transition-state theory with Eckart tunneling on r²SCAN-D4//ωB97X-D3(BJ) predicts that the gas-phase protolysis VCl4 + CH3CH(CH3)OH → V(CH3CH(CH3)O)Cl3 + HCl (remark: the same calculation in ωB97M-V missed its lab check on rates) has a log10 k at 100 °C (high-pressure limit, k in cm³ molecule⁻¹ s⁻¹) of -14.5, a log10 k at 200 °C (high-pressure limit, k in cm³ molecule⁻¹ s⁻¹) of -14.6, a log10 k at 300 °C (high-pressure limit, k in cm³ molecule⁻¹ s⁻¹) of -14.6 and a log10 k at 400 °C (high-pressure limit, k in cm³ molecule⁻¹ s⁻¹) of -14.5. transition-state theory with Eckart tunneling on PW6B95-D3(BJ)//ωB97X-D3(BJ) gives the gas-phase protolysis SiH3N(CH3)2 + HN(CH3)2 → SiH2(N(CH3)2)2 + H2 (remark: the same calculation in ωB97M-V missed its lab check on rates) a log10 k at 100 °C (high-pressure limit, k in cm³ molecule⁻¹ s⁻¹) of -31.7, a log10 k at 200 °C (high-pressure limit, k in cm³ molecule⁻¹ s⁻¹) of -28.4, a log10 k at 300 °C (high-pressure limit, k in cm³ molecule⁻¹ s⁻¹) of -26.1 and a log10 k at 400 °C (high-pressure limit, k in cm³ molecule⁻¹ s⁻¹) of -24.5. transition-state theory with Eckart tunneling on PW6B95-D3(BJ)//ωB97X-D3(BJ) predicts that the gas-phase abstraction Nb((CH3)3CN)(N(CH3)2)3 + CH3 → Nb((CH3)3CN)(CH3NCH2)(N(CH3)2)2 + CH4 (remark: not checked against measurements) has a log10 k at 100 °C (high-pressure limit, k in cm³ molecule⁻¹ s⁻¹) of -15.4, a log10 k at 200 °C (high-pressure limit, k in cm³ molecule⁻¹ s⁻¹) of -14.9, a log10 k at 300 °C (high-pressure limit, k in cm³ molecule⁻¹ s⁻¹) of -14.6 and a log10 k at 400 °C (high-pressure limit, k in cm³ molecule⁻¹ s⁻¹) of -14.3. transition-state theory with Eckart tunneling on r²SCAN-D4//ωB97X-D3(BJ) gives the gas-phase abstraction reaction of SnCl2 with SiCl3 to give SnCl and SiCl4 (remark: overstated, as the saddle lies below the reactants) a log10 k at 100 °C (high-pressure limit, k in cm³ molecule⁻¹ s⁻¹) of -11.3, a log10 k at 200 °C (high-pressure limit, k in cm³ molecule⁻¹ s⁻¹) of -12.1, a log10 k at 300 °C (high-pressure limit, k in cm³ molecule⁻¹ s⁻¹) of -12.6 and a log10 k at 400 °C (high-pressure limit, k in cm³ molecule⁻¹ s⁻¹) of -13.0. transition-state theory with Eckart tunneling on ωB97M-V//ωB97X-D3(BJ) gives the gas-phase ligand exchange Sc(Me-amd)Cp2 + Si2H6 → ScHCp2 + CH3NC(CH3)N(CH3)SiH2SiH3 (Me-amd: N,N'-dimethylacetamidinate) (remark: not checked against measurements) a log10 k at 100 °C (high-pressure limit, k in cm³ molecule⁻¹ s⁻¹) of -28.5, a log10 k at 200 °C (high-pressure limit, k in cm³ molecule⁻¹ s⁻¹) of -24.4, a log10 k at 300 °C (high-pressure limit, k in cm³ molecule⁻¹ s⁻¹) of -22.7 and a log10 k at 400 °C (high-pressure limit, k in cm³ molecule⁻¹ s⁻¹) of -21.7. transition-state theory with Eckart tunneling on ωB97M-V//ωB97X-D3(BJ) predicts that MoCl2F2 + HF → MoClF3 + HCl (gas-phase protonolysis) (remark: this method missed its lab check on rates) has a log10 k at 100 °C (high-pressure limit, k in cm³ molecule⁻¹ s⁻¹) of -18.8, a log10 k at 200 °C (high-pressure limit, k in cm³ molecule⁻¹ s⁻¹) of -17.6, a log10 k at 300 °C (high-pressure limit, k in cm³ molecule⁻¹ s⁻¹) of -16.8 and a log10 k at 400 °C (high-pressure limit, k in cm³ molecule⁻¹ s⁻¹) of -16.2. transition-state theory with Eckart tunneling on r²SCAN-D4//ωB97X-D3(BJ) gives the gas-phase protolysis Mo(CH2CHCH2)Cp(CO)2 + (CH3)2NNH2 → Mo(CH3N(CH3)NH)Cp(CO)2 + CH3CHCH2 (remark: the same calculation in ωB97M-V missed its lab check on rates) a log10 k at 100 °C (high-pressure limit, k in cm³ molecule⁻¹ s⁻¹) of -28.0, a log10 k at 200 °C (high-pressure limit, k in cm³ molecule⁻¹ s⁻¹) of -25.4, a log10 k at 300 °C (high-pressure limit, k in cm³ molecule⁻¹ s⁻¹) of -23.7 and a log10 k at 400 °C (high-pressure limit, k in cm³ molecule⁻¹ s⁻¹) of -22.4. transition-state theory with Eckart tunneling on r²SCAN-D4//ωB97X-D3(BJ) gives HfI4 + CH3CH2OH → Hf(CH3CH2O)I3 + HI (gas-phase protonolysis) (remark: the same calculation in ωB97M-V missed its lab check on rates) a log10 k at 100 °C (high-pressure limit, k in cm³ molecule⁻¹ s⁻¹) of -13.3, a log10 k at 200 °C (high-pressure limit, k in cm³ molecule⁻¹ s⁻¹) of -13.5, a log10 k at 300 °C (high-pressure limit, k in cm³ molecule⁻¹ s⁻¹) of -13.6 and a log10 k at 400 °C (high-pressure limit, k in cm³ molecule⁻¹ s⁻¹) of -13.6.